At the DFT-HSE06 level, NaLiBeGeSe4 (I-4) (+1% uniaxial strain along [001]) shows a lattice parameter a of 6.192 angstrom, a c-axis length of 9.672 angstrom, a crystallographic density Dx of 3.828 g/cm^3, a mean NN distance of 2.385 angstrom, a minimum first-shell coordination distance d_min of Se of 2.249 angstrom and a maximum first-shell Se–neighbour separation r_max of 2.825 angstrom.
At the DFT-HSE06 level, Rb₂Pt₄SeS₅ (Cm, monoclinic) shows a lattice parameter a of 12.43 angstrom, a cell length b of 7.092 angstrom, a c-axis length of 8.102 angstrom, a crystallographic density Dx of 6.570 g/cm^3, a mean NN distance of 2.534 angstrom and a β (conventional cell) of 122.6 °.
According to r2SCAN+D3(BJ), PdO₂F₅ (P1, triclinic) (under 1 GPa pressure) has a lattice parameter a of 3.967 angstrom, a cell length b of 4.711 angstrom, a c-axis length of 6.139 angstrom, a crystallographic density Dx of 4.066 g/cm^3, a mean NN distance of 1.729 angstrom and a change in cell volume of -2.640 %.
According to DFT-r2SCAN, Ga₂NAs (R3m, rhombohedral) (ε_biax = -0.8% in the (0001) plane) has a lattice parameter a of 3.566 angstrom, a c-axis length of 18.07 angstrom, a crystallographic density Dx of 5.719 g/cm^3, a mean NN distance of 2.090 angstrom, a minimum first-shell coordination distance d_min of N of 1.951 angstrom and a maximum first-shell N–neighbour separation r_max of 2.127 angstrom.
According to DFT-r2SCAN, Ti₄Al₂CN (P-31m, trigonal) (under 10 GPa pressure) has a lattice parameter a of 5.140 angstrom, a c-axis length of 13.35 angstrom, a crystallographic density Dx of 4.429 g/cm^3, a mean NN distance of 2.236 angstrom, a minimum first-shell coordination distance d_min of Al of 2.763 angstrom and a maximum first-shell Al–neighbour separation r_max of 2.968 angstrom. As measured, Ti2AlC0.5N0.5 (alloy, 211 MAX phase, P63/mmc) at ambient pressure has a density of 4.2 g/cm³.
According to DFT-r2SCAN, In₄Bi (P-3m1, trigonal) has a lattice parameter a of 3.477 angstrom, a c-axis length of 13.35 angstrom, a crystallographic density Dx of 7.941 g/cm^3, a mean NN distance of 3.313 angstrom, a minimum first-shell coordination distance d_min of Bi of 3.416 angstrom and a maximum first-shell Bi–neighbour separation r_max of 3.477 angstrom.
According to DFT-r2SCAN, Sc6IrTeSe (P-62c) has a lattice parameter a of 7.622 angstrom, a c-axis length of 7.600 angstrom, a crystallographic density Dx of 5.807 g/cm^3 and a mean NN distance of 2.833 angstrom.
According to DFT-r2SCAN, CsCoS₂ (Immm, orthorhombic) (ε_biax = -0.75% in the (100) plane) has a lattice parameter a of 5.391 angstrom, a cell length b of 7.125 angstrom, a c-axis length of 12.04 angstrom, a crystallographic density Dx of 3.675 g/cm^3, a mean NN distance of 2.532 angstrom and a minimum first-shell coordination distance d_min of Co of 2.208 angstrom.